First-principles data

zinc-blende aluminium arsenide (space group F4̄3m), neutral Al vacancy defect, periodic cell with 54 atoms by DFT-PBE (remark: doubtful: the moment doesn't fit the electron count, so bands are partly filled on this k-mesh) → computed largest spacing between adjacent energy levels near the Fermi level 1.144 eV, computed energy gap between occupied and unoccupied states 0.000 eV [expt.: undoped AlAs (cubic, F-43m): band gap = 2.16 eV (indirect)]
ZrSnS4 (space group P2/m), sheet, 5 layers by r²SCAN+rVV10 → IP 6.83 eV
Sb₂STe₂ (space group R3m), Cl incorporated on the S sublattice, site fraction 1/7 by PBE+D3(BJ) → substitutional energy -0.20 eV
zinc-blende copper monochloride(110), 17.3 Å thick film by PBE+D3(BJ) (remark: doubtful: the cells may differ in a second way, such as a distortion that only some of them made, so their differences needn't come from the stated change) → electron affinity 3.81 eV
Cd₂PI (space group R3m) by PET-MAD-S 1.6 (machine-learned potential) → C44 5.13 GPa
BaSr₂Ti₃O₉ (space group P3̄m1), neutral O vacancy defect (site 2 of 2), 30-atom host supercell, chemical potentials taken from the elemental phases by PW91 (remark: doubtful: it includes the strain energy of another functional's geometry) → E_f 5.34 eV
TaMo₂(100) (space group Fmmm), 7.9 Å thick film by RPBE → electronic density of states near the Fermi level (within about 0.2 eV) 1.095 states/eV per atom
Y2O2Se (space group P-3m1), (11-20) surface, 5.8 Å film by PET-OMAD-S (machine-learned potential) → surface energy 1.16 J/m²
MnS (space group I-4m2), Bi substituting for Mn, 1 in 16 by r²SCAN+rVV10 → net spin magnetisation per cell 4 μB, largest local spin magnetic moment μ_spin 4.126 μB
TiVO₄ (space group Cmmm) by r²SCAN+D3(BJ)-ATM → computed bandgap 0.00 eV
TiMoN₂(112̄0) (space group P6̄m2), 7.1 Å thick film by DFT (LDA) → mean nearest-neighbour (NN) spacing 2.014 angstrom, slab thickness between the outermost nuclei 5.682 angstrom, separation of the closest pair of atoms 1.923 angstrom
lithium alanate(110) (space group P4̄3m), 14.2 Å thick film by AM05 (remark: doubtful: it includes the strain energy of another functional's geometry) → surface energy 0.15 J/m²